First-principles data

1. Sc2CuN (R-3m): r²SCAN heat of formation -1.00 eV atom⁻¹
2. Cd2TeSe (I-42d): r2SCAN+rVV10 heat of formation -0.62 eV atom⁻¹
3. AgInSn (#216): r²SCAN heat of formation 0.02 eV atom⁻¹
4. YTiN2 (#166): r²SCAN heat of formation -1.83 eV atom⁻¹
5. Ba2Sn4Te5S (P-3m1): r2SCAN+rVV10 heat of formation -0.91 eV atom⁻¹
6. Ag4Bi2O5 (#52): r2SCAN+rVV10 heat of formation -0.45 eV atom⁻¹
7. InSnBi (P63/mmc): r2SCAN+rVV10 heat of formation 0.08 eV atom⁻¹
8. NaGaSb4 (Pc): r2SCAN+rVV10 heat of formation -0.12 eV atom⁻¹
9. SrIn2AsP (#11): r2SCAN+rVV10 heat of formation -0.75 eV atom⁻¹
10. TlPaO3 (#221): HSE heat of formation -2.83 eV atom⁻¹
11. andalusite (Al2SiO5): r²SCAN heat of formation -3.21 eV atom⁻¹ [measured: formation enthalpy -2590.3 kJ/mol, or -3.3558 eV/atom (andalusite, 298 K)]
12. ZrBe2 (#191): r²SCAN heat of formation -0.19 eV atom⁻¹
13. alpha1-Cr2P2O7 (C2/c): r2SCAN+U heat of formation -2.33 eV atom⁻¹
14. LaMgPd2 (#225): r²SCAN heat of formation -0.66 eV atom⁻¹
15. LuIrPt2Si (#99): GGA-PBEsol heat of formation -0.89 eV atom⁻¹
16. ZnBe3Te4 (#215): r²SCAN heat of formation -0.47 eV atom⁻¹